Relaxed structures from a DFT study of these cases:
- an N vacancy with added 2 H near the interface of Al2O3 on GaN(0001)
- an N vacancy near the interface of Al2O3 on GaN(0001)

They can include metastable forms and reference structures, such as a clean host or a free molecule. Learned potentials proposed many of the starting structures, and made any amorphous part.

A periodic cell (Al52Ga75H6N74O79, net moment 1 μB), relaxed in r2SCAN:
286
Lattice="11.4785 0 0 -0.4415 11.47 0 -0.3313 -0.3754 23.6772" pbc="T T T"
N 7.892 5.5 0.017
N 0.81 10.097 0.014
N 8.765 2.469 0.101
N 2.542 4.017 0.064
N 10.975 4.794 0.113
N 4.794 6.259 0.1
N 6.997 8.563 0.12
N 3.942 9.412 0.126
N 6.569 0.203 0.2
N 0.357 1.694 0.19
N 1.715 7.073 0.199
N 10.072 7.836 0.279
N 9.178 10.896 0.278
Ga 5.18 1.497 0.661
Ga 2.175 2.213 0.701
Ga 7.376 3.747 0.663
Ga 4.331 4.481 0.716
Ga 6.587 6.759 0.733
Ga 3.536 7.598 0.696
Ga 2.562 10.647 0.701
Ga 8.326 0.745 0.842
Ga 10.497 3.018 0.764
Ga 1.247 5.263 0.781
Ga 9.6 6.011 0.797
Ga 0.376 8.359 0.811
Ga 5.711 9.853 0.769
Ga 10.989 11.341 0.795
Ga 8.714 9.087 0.877
N 3.563 7.617 2.589
N 5.199 1.455 2.653
N 2.123 2.228 2.676
N 10.519 2.978 2.715
N 7.407 3.739 2.667
N 4.313 4.497 2.68
N 1.242 5.291 2.72
N 6.583 6.798 2.689
N 0.394 8.325 2.744
N 5.718 9.893 2.7
N 2.546 10.653 2.662
N 10.979 11.374 2.741
N 8.315 0.705 2.768
N 9.636 6.02 2.75
N 8.76 9.093 2.8
Ga 3.929 9.422 3.245
Ga 3.441 0.953 3.33
Ga 5.644 3.232 3.323
Ga 4.812 6.283 3.266
Ga 6.533 0.206 3.355
Ga 0.367 1.701 3.354
Ga 8.739 2.496 3.362
Ga 2.548 4.014 3.351
Ga 10.964 4.757 3.378
Ga 7.862 5.508 3.354
Ga 1.796 7.078 3.36
Ga 10.101 7.805 3.384
Ga 6.983 8.58 3.376
Ga 0.822 10.096 3.387
Ga 9.2 10.889 3.392
N 4.742 6.314 5.23
N 3.905 9.432 5.197
N 6.514 0.191 5.307
N 3.408 0.947 5.296
N 0.343 1.675 5.32
N 8.704 2.456 5.32
N 5.609 3.245 5.288
N 2.492 4.033 5.332
N 10.864 4.679 5.334
N 7.825 5.528 5.31
Ga 3.183 7.587 5.305
N 10.059 7.809 5.342
N 6.964 8.594 5.325
N 0.793 10.058 5.347
N 9.187 10.878 5.345
Ga 5.176 1.456 5.935
Ga 7.383 3.745 5.942
Ga 4.287 4.554 5.91
H 0.846 6.724 5.895
Ga 6.483 6.813 5.928
Ga 5.621 9.865 5.931
Ga 8.275 0.67 5.956
Ga 2.095 2.204 5.975
Ga 10.463 2.91 5.98
Ga 9.591 6.018 5.964
Ga 8.732 9.089 5.965
Ga 2.565 10.606 5.95
Ga -0.524 11.366 5.992
Ga 1.091 5.137 6.091
Ga 0.309 8.322 6.086
H 3.198 7.597 7.19
N 8.283 0.657 7.912
N 5.165 1.449 7.888
N 2.086 2.197 7.939
N 10.499 2.933 7.946
N 7.402 3.736 7.897
N 4.297 4.518 7.866
N 9.597 6.014 7.923
N 6.517 6.812 7.885
N 8.746 9.083 7.923
N 5.61 9.874 7.893
N 2.53 10.62 7.915
N -0.076 -0.107 7.953
N 1.192 5.22 8.044
N 0.322 8.315 8.02
N 3.393 7.567 8.215
Ga 6.5 0.197 8.546
Ga 8.716 2.439 8.543
Ga 5.621 3.232 8.495
Ga 4.783 6.269 8.537
Ga 6.956 8.614 8.514
Ga 3.414 0.928 8.578
Ga 0.338 1.661 8.636
Ga 2.575 3.961 8.578
Ga 10.861 4.722 8.618
Ga 7.825 5.526 8.552
Ga 10.027 7.781 8.616
Ga 3.863 9.409 8.605
Ga 0.792 10.09 8.643
Ga 9.186 10.871 8.579
Ga 1.593 7.024 8.694
N 5.621 3.252 10.425
N 6.976 8.662 10.45
N 6.478 0.245 10.496
N 3.389 0.923 10.539
N 8.726 2.445 10.482
N 2.598 3.966 10.535
N 7.805 5.53 10.52
N 4.782 6.308 10.454
N 3.849 9.39 10.534
N 9.21 10.881 10.527
N 0.337 1.631 10.635
N 10.856 4.731 10.585
N 1.668 7.014 10.649
N 10.053 7.747 10.566
N 0.799 10.018 10.604
Ga 7.381 3.716 11.049
Ga 1.208 5.191 11.04
Ga 4.374 4.546 11.098
Ga 6.509 6.866 11.091
Ga 3.482 7.585 11.11
Ga 8.758 9.11 11.105
Ga 5.635 9.926 11.084
Ga 8.268 0.663 11.177
Ga 5.141 1.519 11.164
Ga 2.117 2.203 11.223
Ga 10.458 2.912 11.157
Ga 2.531 10.621 11.237
Ga 9.518 6.013 11.295
Ga 0.316 8.242 11.297
Ga -0.522 11.269 11.309
H 8.294 0.599 12.71
O 6.59 7.393 12.849
O 4.795 1.941 12.938
O 7.31 3.375 12.875
O 4.77 4.781 12.935
O 1.095 5.015 12.866
O 3.887 7.516 12.908
O 9.07 8.974 12.933
O 5.357 10.005 12.9
O 1.824 2.443 13.062
O 10.381 2.995 13.092
O 9.027 6.134 13.149
O -0.252 10.712 13.102
O 2.559 10.853 13.115
O 0.213 7.86 13.198
Al 8.145 7.681 13.681
Al 5.598 3.31 13.75
Al 0.492 3.58 13.806
Al 5.302 8.385 13.822
Al 8.712 2.908 13.893
Al 4.027 6.073 13.933
Al 4.176 10.894 13.945
Al 0.831 6.376 13.955
Al 10.565 9.212 14.087
Al 1.127 11.163 14.314
Al 2.827 2.416 14.55
O 8.638 1.333 14.748
O -0.302 5.238 14.837
O 2.424 6.205 14.771
Al 9.334 5.74 14.928
O 6.964 8.626 14.869
O 5.517 0.486 15.018
O 4.114 3.6 15.005
O 4.251 9.424 14.981
O 5.084 6.859 15.076
O 9.641 7.633 15.111
O 0.397 0.808 15.158
O 3.02 0.766 15.247
O 6.647 2.986 15.23
O 8.972 4.018 15.192
O 0.712 9.654 15.242
O 9.437 10.251 15.228
Al 10.128 0.509 15.366
O 1.345 3.163 15.375
Al 7.012 1.18 15.595
O 7.528 5.947 15.659
Al 7.955 9.648 15.958
Al 6.502 7.321 16.139
Al 7.46 4.226 16.298
Al 4.485 0.855 16.508
Al 2.418 6.5 16.519
Al 0.61 1.971 16.635
Al -0.164 5.058 16.636
O 7.246 11.105 16.561
Al 4.352 3.974 16.732
Al 4.068 9.165 16.67
O 10.312 1.43 16.847
O 0.748 6.48 16.919
O 2.579 8.227 16.854
Al 0.982 9.136 16.896
O 9.728 5.833 16.961
Al 9.624 7.62 17.029
O 7.971 8.278 17.095
O 6.141 1.454 17.211
O 3.811 2.385 17.29
O 5.928 4.536 17.377
O 3.245 5.233 17.42
O 5.326 8.062 17.355
O 10.777 8.912 17.436
O -0.039 3.544 17.507
O 3.975 10.763 17.459
O 8.506 3.826 17.776
Al 9.569 2.471 18.03
Al 7.148 0.389 18.082
O 1.489 1.394 18.104
O 1.567 9.877 18.476
Al 9.072 5.369 18.693
O 8.494 1.206 18.767
Al 3.328 2.345 18.986
O 9.709 7.235 19
Al 5.083 7.69 19.072
Al 10.274 9.311 19.121
Al 1.534 -0.001 19.206
Al 5.911 4.648 19.211
O 5.91 10.807 19.244
O 2.14 3.687 19.331
O 8.685 10.138 19.33
O -0.624 11.024 19.321
Al 0.318 3.47 19.381
O 10.723 4.969 19.437
Al 2.933 5.332 19.364
O 4.659 6.023 19.437
O 3.758 8.83 19.427
Al 4.095 10.677 19.351
O 10.569 2.202 19.508
O 1.689 6.657 19.453
O 3.394 0.625 19.584
Al 1.951 8.461 19.639
Al 9.866 0.508 19.674
O 4.829 3.276 19.666
O 7.555 5.226 19.697
Al -0.18 6.675 19.805
O 6.525 8.104 19.919
Al 7.122 9.703 19.851
O 0.126 8.511 20.071
O 1.59 -0.259 21.134
O 6.752 2.081 21.334
O 0.551 3.629 21.301
O 3.056 5.141 21.281
O 3.994 10.658 21.297
O 9.337 0.633 21.409
O 3.418 2.303 21.53
O 5.837 4.768 21.493
O 10.804 6.323 21.546
O 2.055 8.675 21.452
Al 5.264 2.94 21.551
O 8.983 3.86 21.564
Al 7.631 5.137 21.639
O 7.255 9.772 21.62
Al 3.174 0.479 21.668
O 8.045 6.926 21.709
O 4.853 7.658 21.71
O 10.034 9.269 21.721
Al 0.487 9.607 21.75
Al 8.367 2.137 21.89
Al 2.248 3.654 21.858
Al 10.625 4.524 21.91
Al 4.509 5.902 21.919
Al 6.659 8.078 21.867
Al 3.691 9.032 21.957
Al 9.65 7.531 22.131
Al 8.777 10.484 22.138
H 0.008 1.295 22.846
H 6.276 -0.174 22.856
H 1.34 6.71 22.856
N 3.11 0.538 23.636
N 5.283 2.874 23.63

A periodic cell (Al52Ga75H6N74O79, net moment 1 μB), relaxed in r2SCAN:
286
Lattice="11.4785 0 0 -0.4415 11.47 0 -0.3313 -0.3754 23.6772" pbc="T T T"
N 7.847 5.525 0.037
N 8.741 2.493 0.11
N 2.503 4.067 0.133
N 6.928 8.581 0.134
N 6.524 0.197 0.224
N 0.327 1.747 0.18
N 10.977 4.842 0.173
N 4.713 6.302 0.206
N 9.979 7.864 0.219
N 3.871 9.375 0.209
N 1.642 7.127 0.3
N 9.139 10.923 0.261
Ga 5.148 1.511 0.671
Ga 2.15 2.233 0.711
Ga 7.347 3.765 0.675
Ga 0.259 8.454 0.667
Ga 2.524 10.661 0.727
Ga 8.287 0.765 0.838
Ga 10.472 3.058 0.783
Ga 4.307 4.495 0.781
Ga 9.562 6.041 0.794
Ga 6.54 6.779 0.771
Ga 5.642 9.852 0.825
Ga 10.942 11.401 0.769
Ga 1.232 5.325 0.928
Ga 3.435 7.595 0.909
Ga 8.646 9.121 0.854
N 0.129 8.573 2.581
N 11.367 -0.021 2.71
N 5.185 1.456 2.66
N 2.113 2.214 2.676
N 10.509 3.025 2.731
N 7.402 3.747 2.674
N 4.32 4.495 2.739
N 9.624 6.042 2.743
N 6.548 6.804 2.728
H 0.847 7.876 2.733
N 2.532 10.635 2.692
N 8.28 0.723 2.763
N 8.673 9.137 2.776
N 5.629 9.875 2.757
N 1.277 5.352 2.908
N 3.412 7.552 2.86
Ga 3.439 0.944 3.34
Ga 5.655 3.219 3.343
Ga 6.508 0.2 3.362
Ga 0.347 1.742 3.365
Ga 8.735 2.508 3.369
Ga 2.569 3.965 3.397
Ga 10.964 4.793 3.421
Ga 7.855 5.509 3.359
Ga 4.797 6.274 3.373
Ga 9.97 7.838 3.365
Ga 6.933 8.592 3.403
Ga 3.857 9.364 3.384
Ga 0.777 10.222 3.378
Ga 9.167 10.915 3.38
Ga 1.839 6.964 4.105
N 6.544 0.184 5.31
N 3.456 0.883 5.296
N 0.355 1.681 5.322
N 8.751 2.455 5.323
N 5.676 3.198 5.301
N 2.596 3.847 5.344
N 7.907 5.492 5.308
N 4.893 6.234 5.322
N 10.02 7.812 5.301
N 6.98 8.586 5.345
N 3.927 9.378 5.331
N 0.783 10.138 5.308
N 9.19 10.883 5.328
N 10.944 4.702 5.367
H 2.404 6.235 5.649
Ga 0.389 8.263 5.771
Ga 4.348 4.464 5.938
Ga 11.39 -0.094 5.987
Ga 8.302 0.678 5.959
Ga 5.204 1.428 5.95
Ga 2.13 2.108 5.987
Ga 10.504 2.923 5.995
Ga 7.431 3.726 5.956
Ga 9.653 6.019 5.966
Ga 6.621 6.778 5.957
Ga 3.629 7.571 5.955
Ga 8.753 9.101 5.967
Ga 5.68 9.887 5.968
Ga 2.556 10.59 5.965
Ga 1.231 5.057 6.063
N 0.397 8.26 7.809
N -0.056 -0.125 7.94
N 8.311 0.65 7.912
N 5.193 1.427 7.899
N 2.117 2.154 7.947
N 7.438 3.721 7.908
N 4.336 4.483 7.88
N 9.636 5.997 7.913
N 6.578 6.796 7.9
N 3.467 7.547 7.884
N 8.793 9.073 7.914
N 5.661 9.864 7.912
N 2.555 10.598 7.912
N 10.534 2.917 7.954
N 1.234 5.19 8.005
Ga 5.66 3.208 8.509
Ga 4.806 6.268 8.488
Ga 1.7 7.019 8.526
Ga 10.115 7.77 8.534
Ga 7.008 8.598 8.517
Ga 3.889 9.344 8.534
Ga 6.533 0.185 8.562
Ga 3.445 0.894 8.589
Ga 0.369 1.634 8.637
Ga 8.753 2.426 8.552
Ga 2.608 3.925 8.566
Ga 10.909 4.713 8.599
Ga 7.873 5.51 8.563
Ga 0.811 10.03 8.558
Ga 9.213 10.861 8.572
N 5.653 3.235 10.434
N 4.802 6.301 10.407
N 7.01 8.649 10.446
N 6.507 0.233 10.507
N 3.42 0.901 10.542
N 8.757 2.43 10.489
N 2.625 3.947 10.52
N 7.835 5.517 10.522
N 1.716 7.007 10.523
N 10.1 7.737 10.502
N 3.873 9.354 10.471
N 0.818 9.989 10.539
N 9.235 10.87 10.514
N 0.365 1.613 10.631
N 10.889 4.721 10.566
Ga 1.245 5.196 10.992
Ga 10.492 2.904 11.15
Ga 7.413 3.703 11.051
Ga 4.399 4.539 11.072
Ga 6.529 6.854 11.068
Ga 3.504 7.566 11.07
Ga 8.801 9.089 11.068
Ga 5.651 9.905 11.058
Ga 8.3 0.645 11.184
Ga 5.166 1.503 11.172
Ga 2.143 2.187 11.213
Ga 0.362 8.215 11.229
Ga 2.55 10.586 11.194
Ga 9.556 6.012 11.267
Ga -0.49 11.244 11.275
H 8.335 0.578 12.717
O 1.119 5.028 12.83
O 6.584 7.383 12.829
O 4.802 1.934 12.942
O 7.329 3.364 12.875
O 4.788 4.78 12.912
O 3.879 7.5 12.877
O 9.088 8.953 12.9
O 5.335 9.995 12.87
O 1.843 2.449 13.047
O 10.407 3.001 13.085
O 9.041 6.136 13.124
O 0.238 7.85 13.141
O -0.235 10.699 13.073
O 2.561 10.834 13.079
Al 5.613 3.311 13.739
Al 8.142 7.677 13.651
Al 0.52 3.593 13.787
Al 5.291 8.383 13.798
Al 8.74 2.91 13.885
Al 4.03 6.063 13.913
Al 0.847 6.38 13.926
Al 4.17 10.903 13.93
Al 10.575 9.201 14.052
Al 1.135 11.142 14.288
Al 2.848 2.406 14.527
O 8.657 1.341 14.749
O -0.283 5.243 14.822
O 2.43 6.205 14.759
O 6.966 8.631 14.839
Al 9.345 5.747 14.903
O 5.541 0.474 15.007
O 4.12 3.609 14.985
O 4.246 9.427 14.964
O 5.082 6.864 15.053
O 9.655 7.634 15.089
O 3.05 0.749 15.211
O 0.419 0.79 15.157
O 6.652 2.989 15.224
O 8.983 4.028 15.182
O 0.71 9.632 15.219
O 9.438 10.251 15.195
Al 10.147 0.505 15.36
O 1.363 3.153 15.36
Al 7.026 1.185 15.587
O 7.53 5.954 15.638
Al 7.955 9.655 15.929
Al 6.5 7.33 16.115
Al 7.463 4.236 16.282
Al 4.503 0.854 16.494
Al 2.416 6.506 16.506
Al 0.624 1.98 16.623
Al -0.167 5.076 16.631
O 7.258 11.108 16.557
Al 4.341 3.982 16.713
Al 4.063 9.176 16.656
O 10.332 1.434 16.839
O 2.578 8.233 16.843
O 0.743 6.503 16.908
Al 0.971 9.124 16.883
O 9.725 5.846 16.955
Al 9.618 7.629 17.005
O 7.967 8.285 17.069
O 6.146 1.455 17.2
O 3.815 2.386 17.269
O 5.323 8.072 17.337
O 5.919 4.543 17.357
O 3.227 5.229 17.405
O 10.761 8.921 17.426
O -0.041 3.556 17.498
O 3.971 10.771 17.455
O 8.504 3.839 17.766
Al 9.582 2.489 18.009
Al 7.151 0.393 18.076
O 1.515 1.41 18.101
O 1.55 9.886 18.463
O 8.495 1.227 18.745
Al 9.05 5.379 18.693
Al 3.282 2.348 18.952
O 9.681 7.251 19.005
Al 5.052 7.698 19.05
Al 10.245 9.324 19.106
Al 1.518 0.005 19.195
Al 5.877 4.66 19.183
O 2.116 3.704 19.331
O 8.656 10.151 19.333
O 5.895 10.834 19.253
O -0.647 11.04 19.3
Al 0.299 3.505 19.395
O 10.708 4.993 19.422
Al 2.921 5.339 19.377
O 4.636 6.032 19.406
O 3.736 8.841 19.41
Al 4.082 10.681 19.358
O 10.568 2.221 19.505
O 1.672 6.668 19.459
O 3.4 0.642 19.604
Al 1.938 8.473 19.639
Al 9.851 0.532 19.669
O 4.785 3.305 19.67
O 7.521 5.209 19.704
Al -0.198 6.691 19.803
O 6.47 8.124 19.929
Al 7.092 9.713 19.856
O 0.106 8.532 20.058
O 1.569 -0.23 21.108
O 6.731 2.161 21.347
O 0.529 3.669 21.326
O 3.025 5.166 21.315
O 3.957 10.642 21.333
O 9.303 0.661 21.4
O 10.768 6.35 21.545
O 2.017 8.689 21.459
O 3.381 2.333 21.575
Al 5.22 2.986 21.561
O 8.977 3.901 21.603
O 5.775 4.814 21.552
Al 7.579 5.148 21.648
O 7.219 9.781 21.625
Al 3.154 0.497 21.668
O 7.973 6.938 21.693
O 4.794 7.666 21.743
O 9.994 9.292 21.692
Al 0.454 9.644 21.713
Al 8.349 2.175 21.899
Al 2.216 3.688 21.916
Al 6.593 8.093 21.874
Al 10.617 4.564 21.965
Al 4.446 5.929 22.02
Al 3.634 9.025 22.029
Al 9.578 7.552 22.074
Al 8.74 10.508 22.122
H -0.022 1.363 22.835
H 6.225 -0.214 22.88
H 1.361 6.709 22.958
N 3.078 0.547 23.647
N 0.439 9.799 23.642
N 5.248 2.896 23.658

A periodic cell (Al52Ga75H6N74O79, charge +2, net moment 1 μB), relaxed in r2SCAN:
286
Lattice="11.4785 0 0 -0.4415 11.47 0 -0.3313 -0.3754 23.6772" pbc="T T T"
N 7.875 5.488 0.028
N 0.804 10.085 0.037
N 8.75 2.455 0.104
N 2.532 4 0.067
N 10.961 4.781 0.112
N 4.775 6.25 0.135
N 6.978 8.553 0.141
N 6.553 0.177 0.221
N 0.347 1.681 0.193
N 1.702 7.061 0.248
N 3.924 9.382 0.16
N 10.055 7.828 0.293
N 9.167 10.887 0.284
Ga 5.168 1.48 0.656
Ga 2.167 2.192 0.69
Ga 7.362 3.731 0.654
Ga 4.322 4.458 0.715
Ga 6.579 6.745 0.736
Ga 3.529 7.581 0.729
Ga 2.554 10.627 0.722
Ga 8.312 0.732 0.838
Ga 10.483 3.002 0.751
Ga 1.231 5.23 0.761
Ga 9.585 5.995 0.783
Ga 0.347 8.36 0.803
Ga 5.69 9.834 0.795
Ga 10.976 11.332 0.792
Ga 8.695 9.084 0.872
N 5.188 1.432 2.658
N 2.115 2.205 2.677
N 10.514 2.965 2.713
N 7.399 3.72 2.667
N 4.307 4.475 2.69
N 1.238 5.271 2.741
N 9.624 6.004 2.743
N 6.565 6.783 2.703
N 3.518 7.575 2.674
N 5.674 9.86 2.743
N 2.544 10.617 2.705
N 10.97 11.356 2.747
N 8.302 0.686 2.772
N 0.376 8.312 2.774
N 8.742 9.083 2.803
Ga 1.755 7.055 3.167
Ga 6.521 0.189 3.348
Ga 3.436 0.936 3.327
Ga 0.357 1.687 3.348
Ga 5.644 3.204 3.312
Ga 2.553 3.977 3.349
Ga 7.852 5.484 3.339
Ga 4.811 6.243 3.275
Ga 3.899 9.376 3.312
Ga 8.732 2.48 3.352
Ga 10.941 4.74 3.368
Ga 10.062 7.783 3.37
Ga 6.971 8.563 3.377
Ga 0.808 10.097 3.401
Ga 9.188 10.877 3.387
H 2.108 7.159 4.901
N 4.803 6.236 5.24
N 6.513 0.177 5.309
N 3.406 0.925 5.303
N 0.342 1.662 5.316
N 8.721 2.454 5.315
N 5.621 3.209 5.284
N 2.494 4.031 5.325
N 10.889 4.708 5.325
N 7.837 5.495 5.3
N 10.017 7.778 5.328
N 6.953 8.58 5.333
N 3.875 9.351 5.298
N 9.188 10.866 5.344
N 0.791 10.017 5.365
Ga 3.538 7.531 5.744
Ga 8.288 0.671 5.947
Ga 5.178 1.437 5.938
Ga 7.388 3.72 5.941
Ga 4.298 4.479 5.912
Ga 6.549 6.783 5.929
Ga 5.644 9.874 5.933
Ga 2.085 2.2 5.965
Ga 10.48 2.914 5.977
Ga 9.581 5.993 5.969
Ga 8.719 9.091 5.969
Ga 2.541 10.612 5.96
Ga 10.95 11.356 5.997
Ga 1.101 5.193 6.067
Ga 0.224 8.287 6.067
N 3.259 7.36 7.681
H 3.142 8.367 7.784
N 8.311 0.67 7.903
N 5.165 1.448 7.893
N 2.072 2.202 7.926
N 10.497 2.927 7.937
N 7.396 3.736 7.894
N 4.287 4.514 7.857
N 9.579 6.009 7.921
N 6.511 6.826 7.876
N 8.752 9.085 7.921
N 5.665 9.912 7.893
N 2.53 10.628 7.928
N -0.066 -0.114 7.952
N 1.148 5.184 8.007
N 0.316 8.307 7.989
Ga 8.724 2.451 8.549
Ga 5.621 3.241 8.503
Ga 4.763 6.284 8.472
Ga 6.978 8.612 8.532
Ga 6.559 0.263 8.564
Ga 3.4 0.99 8.591
Ga 0.328 1.659 8.644
Ga 2.559 3.961 8.565
Ga 10.832 4.707 8.622
Ga 7.811 5.522 8.564
Ga 1.546 6.962 8.597
Ga 10.015 7.77 8.62
Ga 9.196 10.871 8.588
Ga 4.007 9.788 8.734
Ga 0.778 10.08 8.658
N 5.616 3.261 10.422
N 4.755 6.341 10.379
N 6.479 0.256 10.503
N 3.387 0.927 10.538
N 8.727 2.453 10.482
N 2.59 3.974 10.512
N 7.789 5.539 10.52
N 1.682 7.024 10.548
N 6.981 8.672 10.453
N 3.863 9.403 10.539
N 9.211 10.885 10.528
N 0.335 1.633 10.632
N 10.849 4.739 10.578
N 10.053 7.745 10.556
N 0.796 10.015 10.6
Ga 1.204 5.203 11.025
Ga 7.378 3.721 11.058
Ga 4.365 4.564 11.073
Ga 6.491 6.875 11.084
Ga 3.469 7.586 11.089
Ga 8.769 9.112 11.116
Ga 5.679 9.939 11.137
Ga 8.28 0.675 11.193
Ga 5.138 1.532 11.18
Ga 2.109 2.215 11.226
Ga 10.46 2.92 11.172
Ga 9.508 6.017 11.306
Ga 0.321 8.232 11.278
Ga 2.504 10.635 11.261
Ga -0.526 11.273 11.326
H 8.292 0.588 12.723
O 1.101 5.035 12.845
O 6.57 7.413 12.834
O 4.779 1.948 12.943
O 7.309 3.368 12.872
O 4.779 4.799 12.898
O 3.873 7.521 12.877
O 9.065 8.967 12.933
O 5.327 10.028 12.915
O 1.827 2.457 13.05
O 10.386 3.005 13.092
O 9.013 6.135 13.143
O -0.257 10.712 13.105
O 2.541 10.838 13.109
O 0.221 7.85 13.162
Al 8.128 7.68 13.685
Al 5.599 3.318 13.752
Al 0.5 3.6 13.811
Al 5.283 8.404 13.835
Al 8.713 2.913 13.904
Al 4.028 6.077 13.916
Al 0.838 6.385 13.957
Al 4.14 10.93 13.981
Al 10.558 9.203 14.099
Al 1.119 11.139 14.332
Al 2.842 2.405 14.533
O 8.652 1.335 14.748
O -0.289 5.23 14.829
O 2.434 6.206 14.758
Al 9.338 5.745 14.929
O 6.957 8.636 14.862
O 5.543 0.494 15.024
O 4.119 3.617 14.982
O 4.233 9.439 14.987
O 5.078 6.877 15.056
O 9.646 7.635 15.102
O 3.064 0.736 15.203
O 0.42 0.786 15.198
O 6.655 2.991 15.223
O 8.972 4.029 15.192
O 0.701 9.613 15.232
O 9.435 10.257 15.227
Al 10.142 0.514 15.385
O 1.365 3.147 15.362
Al 7.032 1.188 15.605
O 7.526 5.959 15.647
Al 7.952 9.656 15.957
Al 6.498 7.33 16.138
Al 7.456 4.237 16.293
Al 4.513 0.857 16.514
Al 2.429 6.511 16.506
Al 0.622 1.997 16.649
Al -0.15 5.093 16.639
O 7.255 11.113 16.573
Al 4.339 3.981 16.719
Al 4.071 9.177 16.679
O 10.319 1.481 16.841
O 0.74 6.551 16.858
O 2.597 8.228 16.857
Al 0.97 9.079 16.892
O 9.732 5.837 16.96
Al 9.614 7.622 17.033
O 7.963 8.281 17.089
O 6.152 1.466 17.22
O 3.806 2.382 17.262
O 5.915 4.545 17.362
O 3.22 5.226 17.414
O 5.324 8.062 17.356
O 10.758 8.916 17.437
O 0.024 3.589 17.514
O 3.984 10.772 17.471
O 8.497 3.836 17.776
Al 9.535 2.467 18.042
Al 7.14 0.385 18.094
O 1.516 1.412 18.124
O 1.554 9.858 18.47
Al 9.059 5.372 18.7
O 8.488 1.197 18.778
Al 3.284 2.324 18.951
O 9.696 7.226 19.006
Al 5.074 7.685 19.071
Al 10.275 9.324 19.116
Al 1.537 -0.015 19.202
Al 5.89 4.639 19.193
O 5.908 10.802 19.259
O -0.624 11.037 19.307
Al 0.312 3.477 19.382
O 2.138 3.684 19.362
Al 2.921 5.33 19.37
O 4.645 6.017 19.435
O 1.665 6.651 19.444
O 3.751 8.824 19.441
O 8.688 10.134 19.366
Al 4.097 10.669 19.366
O 10.561 2.211 19.498
O 10.701 4.965 19.467
O 3.39 0.613 19.6
Al 1.942 8.454 19.644
Al 9.868 0.512 19.684
O 4.807 3.267 19.656
O 7.532 5.217 19.702
Al -0.197 6.676 19.821
O 6.508 8.099 19.936
Al 7.118 9.695 19.865
O 0.112 8.514 20.081
O 1.582 -0.278 21.141
O 6.735 2.069 21.34
O 0.537 3.615 21.311
O 3.036 5.147 21.3
O 3.986 10.64 21.323
O 9.339 0.634 21.42
Al 5.244 2.928 21.528
O 5.814 4.756 21.517
O 2.042 8.649 21.47
O 3.414 2.289 21.557
O 8.963 3.854 21.573
Al 7.608 5.127 21.629
O 10.798 6.325 21.567
O 7.246 9.762 21.638
Al 3.166 0.465 21.666
O 8.029 6.916 21.727
O 4.841 7.645 21.739
Al 2.239 3.642 21.842
O 10.033 9.263 21.751
Al 0.478 9.592 21.752
Al 8.352 2.129 21.886
Al 10.608 4.519 21.892
Al 4.492 5.892 21.939
Al 6.643 8.07 21.873
Al 3.676 9.013 21.974
Al 9.634 7.527 22.137
Al 8.771 10.48 22.137
H -0.005 1.279 22.848
H 6.259 -0.219 22.876
H 1.345 6.709 22.903
N 5.272 2.857 23.643
N 3.098 0.513 23.652
